Computed values

- CsVS3, (100)-oriented film, around 10 Å in thickness, indices relative to the ordered structure's axes: DFT (PBEsol) magnetic moment per atom 0.10 μB per atom
- Hf2MnRh (Fm-3m), (110) surface, 4.5 Å film: DFT (PBEsol) magnetic moment per atom 0.39 μB per atom